Calculations on the reaction O-H* + MoF6 → O-MoF5* + HF at a full inhibitor layer of acetic acid (bound by AcOH + OH* → C2H3O2* + H2O; 3.4 per nm²) on amorphous SiO₂ with 4.1×10¹⁴ OH/cm² (1.45 nm² cell, gas at 10 Pa) with transition-state theory on optB88-vdW//r2SCAN+rVV10 (remark: not checked against measurements; one patch of a glass that a learned potential made; the slab has a lower form; with estimated vibrations) yield a log10 of the rate constant of the reaction from the adsorbed state in s⁻¹ (400 °C) of -2.4.

With r2SCAN, we obtain for an O atom (bonded to 3 In and 1 Zn; 3.17 Å from the defect) at an O vacancy (charge 0; the missing O was bonded to 1 In and 2 Ga; nearest metals Ga at 1.9 Å, In at 2.2 Å, Ga at 3.0 Å, In at 3.0 Å and Zn at 3.5 Å) in amorphous InGaZnO4 (remark: such values missed their lab check; a learned potential made the glass; includes a lasting rearrangement of the glass) a quadrupole coupling C_Q of ¹⁷O of -2.20 MHz and a field-gradient asymmetry η of 0.15.

With HSE06 ΔSCF on r2SCAN+rVV10 geometries, we obtain for a Si atom (bonded to H and 3 N) of intact adsorbed SiH(NMe2)3 on hydroxylated monoclinic HfO2(-111), with 2.3 terminal OH and 2.3 bridging OH per nm² (coverage 0.76 per nm²) (remark: not checked against measurements) a core-level Si 2p3/2 binding-energy shift (relative to Si bonded to H and 3 N in gaseous SiH(NMe2)3) of 0.39 eV.

With harmonic transition-state theory on optB88-vdW//rev-vdW-DF2, we obtain for *CCOH → *CCO + *H over Ru(10-15) (remark: the same calculation in rev-vdW-DF2 missed its lab check on barriers) a log10 of the forward rate constant in s⁻¹ (200 °C) of 2.8, a log10 of the forward rate constant in s⁻¹ (300 °C) of 4.6, a log10 of the forward rate constant in s⁻¹ (400 °C) of 5.8 and a log10 of the backward rate constant in s⁻¹ (300 °C, per site at unit coverages) of 0.5.

Calculations on an O atom (in C5MoO5; bonded to C and Mo) of reacted Mo(CO)6 (split into C5MoO5 (on Co) and CO (on Co)) on Co(0001) (clean surface) (coverage 1.19 per nm²) with r2SCAN on r2SCAN+rVV10 geometries (remark: other products may be lower) yield a Bader charge of O (ground state) of -1.15 e, a Bader charge of O (with the core hole, counting its charge) of -0.75 e and an adsorbate's gain of Bader electrons with the core hole (which overstates the charge transfer) of 0.99.

With r2SCAN+rVV10 on rescaled rev-vdW-DF2 geometries, we obtain for one boron atom incorporated on the molybdenum sublattice of tetragonal MoSi₂ at 3.1 Å below the silicon-terminated (112) face (B relaxes off the site) (remark: the same calculation in rev-vdW-DF2 missed its lab check on pure metals; a host atom moved far off its site; metastable, as the impurity lies lower away from the site) a substitution energy (B taken from gaseous BH3 minus 3/2 H2, Mo returned to solid Mo) of 3.08 eV.

With RPBE//rev-vdW-DF2, we obtain for CO₂* → CO* + O* on Rh(211) precovered with 15.0 O/nm² (1.07 nm² cell) (remark: the barrier may be too high, as the path starts above the reactants' lowest state; the layer rearranges into a higher form than its reference, and a lower one may exist; the search may have missed a lower arrangement of the layer; it binds differently on the clean surface) an energy of the transition state less that on the clean surface, both relative to the gas of 2.36 eV.

Calculations on KAu₄In₂ (space group I4/mcm, tetragonal) (r2SCAN structure) with PBEsol + Boltzmann transport with a constant relaxation time (remark: the same calculation in r2SCAN missed its lab check on Hall coefficients for a constant mean free path; so anisotropic that a polycrystal's value can lie far from the mean) yield an ordinary weak-field Hall coefficient at 295 K (negative if electron-like) (field along a) of -0.851 ×10⁻¹⁰ m³/C, an ordinary weak-field Hall coefficient at 295 K (negative if electron-like) (field along c) of 7.69 ×10⁻¹⁰ m³/C and an ordinary weak-field Hall coefficient at 295 K (negative if electron-like) (averaged over directions) of 2.00 ×10⁻¹⁰ m³/C.

With r2SCAN+rVV10, we obtain for the reaction Hf(MeCp)2Me(OMe) → Hf(MeCp)2(OMe)* + Me* (Hf(MeCp)2Me(OMe) = methoxo(methyl)bis(methylcyclopentadienyl)hafnium) at a full inhibitor layer of butylphosphonic acid (bound by BuPO3H2 → PC4H10O3* + ½ H2; 5.4 per nm²) on bare Cu(111) slab (1.48 nm² cell) (remark: not checked against measurements; a product has no bond to the surface, and might desorb; a surface atom is drawn up, over an unknown barrier; the inhibitors move aside, over an unknown barrier) a reaction energy (from the separated reactants to the adsorbed products) of 2.37 eV.